Computed values

According to a thermal average over PBEsol's bands (fitted to HSE06's), MgCdSe2 (space group P-4m2) has an electrons' conductivity mass on HSE06's bands of 0.180 mₑ.
At the a thermal average over PBEsol's bands (fitted to HSE06's) level, CuCdAlS3 (space group Cm) shows an electrons' conductivity mass on HSE06's bands of 0.235 mₑ.
According to a thermal average over PBEsol's bands (fitted to HSE06's), Cd4TeSe3 (space group P-43m) (carriers: electrons) has an electrons' conductivity mass on HSE06's bands of 0.118 mₑ.
According to a thermal average over PBEsol's bands (fitted to HSE06's, with spin-orbit coupling), Ga2SiTe (space group I-42d) has an electrons' conductivity mass on HSE06's bands of 0.319 mₑ.